Simulation summary

tantalum (Ta) [Im-3m], substitutional Re on the Ta site at the 1/2⟨111⟩ edge dislocation, Burgers vector b = 1/2⟨111⟩, ξ = ⟨112⟩, glide on (110), linear defect density of 1 per 8.0 Å by DFT (PBEsol) → shortest bond length of Re at the dislocation core 2.65 Å, q_Löwdin(Re) at the dislocation core 0.19 e, separation between the most favourable binding site and the centre of the dislocation core 3.1 Å, ΔV/V (Voronoi) of its most favorable site in the clean core -3.8 %